DFT results

## orthorhombic intermetallic TaNbFe (space group Imma)
PBEsol results
calculated density: 11.98 g cm⁻³
mean nearest-neighbour distance: 2.587 Å
unit-cell parameter a: 5.177 Å
unit cell dimension b: 5.256 Å
c lattice constant: 6.719 Å
mean Fe-site bond distance (CN = 12): 2.747 Å